At the vdW-DF3-opt2 level, S5 Se1 Sn2 W1 (space group #156) shows a density of states within about 0.2 eV of the Fermi level of 0.187 states/eV per atom.
According to EV93, lanthanum palladium boride (LaPd3B) (space group #221) has a density of states within about 0.2 eV of the Fermi level of 0.867 states/eV per atom.
At the DFT-PBEsol level, the Nb-Pd compound Nb5Pd (space group #65) shows a density of states within about 0.2 eV of the Fermi level of 0.830 states/eV per atom.
According to DFT (LDA), D019 MoCo3 (uniaxial strain ∥ [1-100]: -3%, transverse dimensions constant) has a density of states within about 0.2 eV of the Fermi level of 1.051 states/eV per atom and a largest spin moment on one atom of 0.003 μB.
According to r2SCAN+rVV10, hafnium iron silicide (Hf2FeSi) (space group #59) has a density of states within about 0.2 eV of the Fermi level of 0.761 states/eV per atom, a spin polarisation near the Fermi level of -23.13 % and a largest spin moment on one atom of 1.899 μB.
At the DFT-PBEsol level, the Sc-Pd-Ga compound ScPd2Ga4 (space group #166) (uniaxial strain ε = -1% along [11-20]) shows a density of states within about 0.2 eV of the Fermi level of 0.335 states/eV per atom, an energy relative to the unstrained cell of 0.586 meV/atom and a uniaxial stress, positive in tension of -1.136 GPa.
At the optB88-vdW level, silver aluminum sulfide (AgAl2S4) (space group #111) shows a density of states within about 0.2 eV of the Fermi level of 0.584 states/eV per atom.
According to hybrid DFT (HSE06), tin sulfide (Sn3S) (space group #25) (remark: doubtful: the k-mesh, or the interpolation on it, may be too coarse) has a density of states within about 0.2 eV of the Fermi level of 0.289 states/eV per atom and a mean Fermi velocity of 9.877 10⁵ m/s.